Calculations on Ge on the Al site (GeAl) (site 3 of 3) in Ag<sub>3</sub>Al<sub>4</sub>Ba<sub>2</sub>Sn in C222, no. 21 (substitution level 1/12) with r²SCAN yield a density of states within about 0.4 eV of the Fermi level of 0.469 states/eV per atom.

Calculations on ZrMn6AlIn5 in P-6m2 with BEEF-vdW yield a density of states within about 0.4 eV of the Fermi level of 0.996 states/eV per atom, a spin polarisation near the Fermi level of -38.88 % and a largest spin moment on one atom of 3.036 μB.

Calculations on In4AlP4Sb in I-4m2 with HSEsol+SOC yield a calculated band gap of 0.8 eV.

With HSE06, we obtain for a neutral H interstitial in La4Pt in I4/m (25-atom cell) a density of states within about 0.4 eV of the Fermi level of 0.971 states/eV per atom.

With r²SCAN, we obtain for a neutral missing Ga atom (VGa) (site 1 of 6) in ordered In<sub>0.125</sub>Ga<sub>0.75</sub>Al<sub>0.125</sub>N in P3m1, no. 156 (48-atom host supercell) a mean outward shift of the defect site's first shell of neighbours of 0.208 Å and a largest shift of a host atom of 0.298 Å.

With r²SCAN+D3(BJ), we obtain for As substituting for S (site 2 of 5) in NbW2S5Te in Cm (6.67% As) a lattice constant a of 12.69 Å, a lattice constant b of 3.307 Å, a lattice constant c of 10.01 Å, a mean distance from the doped site to its 3 nearest neighbours of 2.558 Å and a change in volume per atom of 0.132 %.

Calculations on a neutral Rh-on-Si antisite defect (RhSi) in NbRh<sub>5</sub>Si in P4/mmm, no. 123 (28-atom host supercell) with HSEsol yield a density of states within about 0.4 eV of the Fermi level of 0.620 states/eV per atom.

With GAM, we obtain for the (10-10) surface of MoNi2 in P6/mmm (10.5 Å film) a work function of 4.7 eV.

With LDA, we obtain for Bi on the Si site (BiSi) in monoclinic Cu<sub>2</sub>S<sub>3</sub>Si in Cc, no. 9 (substitution level 1/6) (remark: doubtful: it includes the strain energy of another functional's geometry) a substitution energy of 2.1 eV.

Calculations on AuSbSn in F-43m, no. 216 with HSE06 yield a volume of 26 Å³ per atom.

Calculations on InRh<sub>2</sub>Ta<sub>2</sub> (101) in I4/mmm, no. 139 (d<sub>slab</sub> = 9.3 Å) with PBEsol yield a density of states within about 0.2 eV of the Fermi level of 0.909 states/eV per atom.

Experimentally, bulk Cs3BAs2 (monoclinic) has a band gap of 1.8 eV (single crystal). With PBEsol, we obtain for the (110) surface of Cs3BAs2 in C2/c (13.5 Å film) a calculated band gap of 1.3 eV.

With PBEsol, we obtain for BiMg<sub>2</sub>N (11-20) in R-3m, no. 166 (d<sub>slab</sub> = 6.6 Å) an electron affinity of 3.7 eV.

Calculations on a sheet of GaHgITe with PBEsol (remark: doubtful) yield an ionization potential of 5.6 eV.

Calculations on Ga<sub>2</sub>HfZr<sub>2</sub> (100) in P4/mbm, no. 127 (d<sub>slab</sub> = 10.8 Å) with r²SCAN+SOC yield a density of states within about 0.2 eV of the Fermi level of 1.157 states/eV per atom.

Calculations on ordered PtS<sub>0.2</sub>SeTe<sub>0.8</sub> in P3m1, no. 156 with r²SCAN+D3(BJ) yield a density of states within about 0.4 eV of the Fermi level of 0.300 states/eV per atom.